Computed values

At the DFT-PBEsol level, the (11-20) surface of Al2PAs (R3m) (13.8 Å film) shows an ionization energy of 5.49 eV.
At the PET-MAD-S 1.6 (machine-learned potential) level, the (111) surface plane of 3C-Ag (film thickness 16.8 Å) shows a surface energy of 0.92 J/m². In experiments on Ag (Fm-3m), the mean surface energy is 1.1 J/m².
According to DFT (LDA), the (110) surface plane of zinc-blende InN (film thickness 3.6 Å) has an ionization energy of 5.81 eV.
According to DFT-PBEsol, a neutral He interstitial in Rh3Si2 (P-3m1) (under -1% of biaxial strain in the (0001) plane, 30-atom cell, Si-rich) has a formation energy of 1.97 eV.
At the PBE+D3(BJ) level, a sheet of HgSbS3 (P-1) (1 layer) shows an electron affinity of 4.91 eV.
According to DFT-r2SCAN, Ti8C5 (R-3m) has a density of states within about 0.4 eV of the Fermi level of 0.457 states/eV per atom.
At the DFT (LDA) level, a sheet of PbBrI (P3m1) (3 layers) (remark: doubtful) shows an ionization energy of 6.14 eV.
According to DFT-r2SCAN, the (101) surface plane of IrCoSi4 (P4/mmm) (film thickness 6.4 Å) has a work function of 5.15 eV.
At the DFT-PBE level, a (110) film of NiAl (about 8 Å thick, with Pt for the outermost Al) shows a density of states within about 0.2 eV of the Fermi level of 0.786 states/eV per atom.
At the DFT-PBEsol level, Lu-site Ta in cubic LuH2 (1-in-8 replacement) shows a density of states within about 0.4 eV of the Fermi level of 0.202 states/eV per atom.
At the DFT-PBE level, LiPd6Cd (P4/mmm) shows a density of states within about 0.4 eV of the Fermi level of 0.815 states/eV per atom.
At the PET-OMat-S (machine-learned potential) level, the (010) surface plane of In5GaAs6 (Cm) (film thickness 13.0 Å) shows a surface energy of 0.45 J/m².
At the DFT-r2SCAN level, O-site P in O3-NaFeO2 (1-in-14 replacement) (remark: not the ground state) shows a density of states within about 0.4 eV of the Fermi level of 0.182 states/eV per atom, a spin polarisation near the Fermi level of -94.72 %, a net spin moment of the cell of 30 μB and a largest spin moment on one atom of 3.890 μB.
According to DFT-PBEsol, As substituting for Se in AgAlSSe (R3m) (under +3% of biaxial strain in the (0001) plane (on the ordered crystal's own axes), 1 in 7) has a substitution energy of 0.84 eV.
At the DFT (LDA) level, the (010) surface of CdHg2Zn2Te5 (Cm) (6.6 Å film) shows a calculated band gap of 1.20 eV.
According to AM05, hexagonal close-packed K has a density of states within about 0.2 eV of the Fermi level of 0.739 states/eV per atom and a mean Fermi velocity of 7.957 10⁵ m/s.